DFT results

- TiAl3Co2Cu4 intermetallic [Amm2]: TM net magnetization 0.11 μB per atom
- Co3NiSe2S6 [C2/m]: r2SCAN (remark: doubtful: it includes the strain energy of another functional's geometry) formation energy referenced to the C2/m phases of Co3NiSe8 and Co3NiS8 4.707 meV per atom
- CoAl5 intermetallic [I4/mcm], neutral point defect Co_Al (9-fold site), supercell size: 24 atoms: HSE06 near-Fermi-level density of states (DOS, window half-width ≈ 0.4 eV) 0.287 states/eV per atom
- Nb3Rh7 intermetallic [C2/m]: PBEsol E_form -0.51 eV per atom
- Ba8Pt3S [R-3m], Sr substituting for Ba (next to 2 Pt and 1 S), 12.5% Sr: mBEEF near-Fermi-level density of states (DOS, window half-width ≈ 0.4 eV) 0.692 states/eV per atom
- SbSe2 [R-3m]: r2SCAN-L (remark: doubtful: it includes the strain energy of another functional's geometry) E_form -0.16 eV per atom
- calcium sulfide Ca6S5 [C2/m], (010) slab, 6.0 Å thin film: r2SCAN theoretical Eg^dir 1.388 eV
- Ag2GeS3 [Cc], (010) slab, 6.0 Å thin film: rev-vdW-DF2 electron affinity (EA) 4.55 eV
- MnAs2F12 [P-1], sheet, 1 layer: r2SCAN+rVV10 electron affinity (EA) 5.22 eV
- MgAu4CuAl2 intermetallic [R-3m]: r2SCAN+D3(BJ)-ATM near-Fermi-level density of states (DOS, window half-width ≈ 0.2 eV) 0.251 states/eV per atom
- V4AuC2S [P-6m2], (11-20) slab, 6.0 Å thin film: PBEsol near-Fermi-level density of states (DOS, window half-width ≈ 0.2 eV) 0.950 states/eV per atom
- Cd5S2Se3 [Cm], Li substituting for Cd (site 4 of 5), 1 in 15: HSE06 theoretical largest eigenvalue gap in the neighborhood of the Fermi level 1.811 eV, theoretical electronic gap between occupied and empty levels 0.000 eV
- Ni3Si4 [C2/m], (001) surface, 4.5 Å film: HISS (remark: doubtful: it includes the strain energy of another functional's geometry) surface energy per unit area 1.69 J m⁻²
- orthorhombic Co2Si, (110) slab, 4.4 Å thin film: PBEsol+DMFT largest persistent d-electron local moment in the paramagnet 0.676 Bohr magnetons, largest instantaneous d-electron local moment 1.513 Bohr magnetons, mass enhancement m*/m 2.105
- Zr4TaNbSi4 [P4/m]: SevenNet-l3i5 (machine-learned potential) Hill shear modulus 70.59 GPa, polycrystalline Young's modulus (Hill) 183.1 GPa, highest Γ-point phonon frequency of the simulation cell 422.2 cm⁻¹, formation energy referenced to the P4/mbm phases of Zr2TaSi2 and Zr2NbSi2 0.322 meV per atom, ν_VRH 0.297, longitudinal acoustic velocity (polycrystalline average) 5.905 km s⁻¹
- Ba5Ga5Sn intermetallic [P-6m2], point defect Pb_Ga (3-fold site), 1-in-20 replacement: PBEsol near-Fermi-level density of states (DOS, window half-width ≈ 0.4 eV) 0.413 states/eV per atom
- Sc2S3 [P-3m1]: MACE-MPA-0+D3(BJ) (machine-learned potential) V/N 20.9 Å3/atom
- Hf2Ti2Se5Te3 [Pm], 2D sheet, 2-layer slab: r2SCAN+D3(BJ) mean distance to the closest neighbouring atom 2.634 Å, thickness between the outermost atoms 10.10 Å, average layer spacing d_avg 6.468 Å
- Ni5GaSe8 [I-4m2]: HSE03 near-Fermi-level density of states (DOS, window half-width ≈ 0.4 eV) 0.528 states/eV per atom
- Au7Al5 [C2/m], Pd substituting for Au (next to 4 Al and 9 Au), 1 in 21: r2SCAN+SOC (remark: doubtful: it includes the strain energy of another functional's geometry) energy of substitution -0.93 eV
- sodium yttrium thallium chloride NaYTl2Cl6 [R-3], (11-20) slab, 15.0 Å thin film: r2SCAN electron affinity (EA) 3.09 eV
- Mg2BN2Br [C2/c], (001) slab, 12.2 Å thin film: r2SCAN electron affinity (EA) 2.45 eV
- YPdAs2 [P4/nmm]: PBEsol (remark: without LO-TO splitting) highest-frequency Γ mode without LO–TO splitting 200 cm⁻¹
- tantalum vanadium boride TaVB4 [P6/mmm], (11-20) slab, 7.6 Å thin film: HSE06 theoretical electronic band gap 0.00 eV